Simulation summary

crystal; symmetry; system; functional; electronic density of states at the Fermi energy, N(EF) [states/(eV atom)]
orthorhombic NiSi; #62; free-standing 0.77 nm thick (100) film, slab of 12 atomic layers cleaved to leave Si 0.87 Å above the underlying Ni plane on each face; r2SCAN; 0.434